Crystal  Space group  System  Method  E_vac − EF [eV]
LaCrGe3  P63/mmc  (10-11) surface, ending in Ge over La  r2SCAN meta-GGA  3.45
Fe5B2P  I4/mcm  (001) surface, ending in half a plane of P over 2 Fe  r2SCAN meta-GGA  4.84
Co6Si2B  #189  (0001) face, outermost layer half a layer of Co3B, subsurface Co3Si2  r2SCAN meta-GGA  4.33
Fe3N2  Pbcm  (001) surface, ending in Fe over N  r2SCAN meta-GGA  4.07
BiTe2 (bismuth telluride)  #12  (201) face, outermost layer Te, subsurface Te and 2 Te  r2SCAN+rVV10  5.48
CoNb3S6  P6322  (0001) surface, ending in Co over 3 S  r2SCAN meta-GGA  3.58
Mg2Rh5GeB2  #127  (210) face, outermost layer Mg, subsurface 2 Rh (out of Rh3Ge) and Mg  r2SCAN meta-GGA  4.29
intermetallic Er6MnBi2  #189  (11-20) face, outermost layer 2 Er, subsurface MnBi2  r2SCAN+rVV10  3.25
SrAuZn3  I4mm  (001) surface, ending in half a plane of Zn over 2 Zn  r2SCAN meta-GGA  4.01
NiPtSi2 (nickel platinum silicide)  #11  (001) face, outermost layer Si, subsurface Pt  r2SCAN meta-GGA  4.79
EuAl2Ge2  P-3m1  (0001) surface, ending in Al over Ge  r2SCAN meta-GGA  4.29
Ba10Bi4O3 (barium bismuth oxide)  #139  (001) face, outermost layer BaBi, subsurface Ba2O  r2SCAN+rVV10  1.95
GeAsTe2  #47  (001) face, outermost layer GeTe, subsurface AsTe  r2SCAN+rVV10  4.48
intermetallic MnRu  #221  (111) face, outermost layer half a layer of Ru, subsurface Mn  r2SCAN meta-GGA  4.13
Tm2Mn3Si5 (thulium manganese silicide)  #128  (100) face, outermost layer Mn, subsurface 3 Si  r2SCAN meta-GGA  3.99
ScRu2  P63/mmc  (0001) surface, ending in Ru over Sc  r2SCAN meta-GGA  3.16
intermetallic La5RuSn2  #55  (110) face, outermost layer Sn, subsurface 2 La  r2SCAN meta-GGA  2.85
intermetallic ScTiRu2  #225  (100) face, outermost layer ScTi, subsurface 2 Ru  r2SCAN meta-GGA  3.38
Hf2Ni3Si4 (hafnium nickel silicide)  #64  (001) face, outermost layer half a layer of Ni, subsurface Si  r2SCAN meta-GGA  4.34
intermetallic ZrRh  #63  (010) face, outermost layer Rh, subsurface Zr  r2SCAN meta-GGA  3.90
HoZrSb (holmium zirconium antimonide)  #139  (101) face, outermost layer half a layer of Ho, subsurface Zr  r2SCAN+rVV10  3.34
intermetallic Mg3V2Al18  #227  (111) face, outermost layer 3 Al, subsurface 3 Al and 6 Al  r2SCAN meta-GGA  4.50
Y2Pd5Si2 (yttrium palladium silicide)  #123  (100) face, outermost layer Pd3Si2, subsurface Y2Pd2  r2SCAN meta-GGA  4.88
La2W2Si2C  C2/m  (100) surface, ending in half a plane of C over La  r2SCAN meta-GGA  2.81
intermetallic HoIn3  #221  (100) face, outermost layer 2 In, subsurface HoIn  r2SCAN meta-GGA  4.22
Y2IrPtIn4  Amm2  (100) surface, ending in In over YPt  r2SCAN meta-GGA  4.06
BaZnGe (barium zinc germanide)  #194  (10-11) face, outermost layer Zn, subsurface Ge  r2SCAN meta-GGA  3.44
intermetallic YZn12  #139  (110) face, outermost layer 2 Zn, subsurface 2 Zn and YZn2  r2SCAN meta-GGA  4.39
Mg2Cu  Fddd  (010) surface, ending in Mg over Mg2Cu2  r2SCAN meta-GGA  3.79
GdNiP (gadolinium nickel phosphide)  #194  (0001) face, outermost layer half a layer of Gd, subsurface NiP, pattern: 1 of 2 that end so  r2SCAN meta-GGA  2.89
Fe3PdN  Pm-3m  (111) surface, ending in half a plane of N over Fe3Pd  r2SCAN meta-GGA  5.18
ortho-II YBCO6.5  -  (011) face, outermost layer Ba, subsurface CuO2 (out of CuO3) and Y  r2SCAN meta-GGA  2.77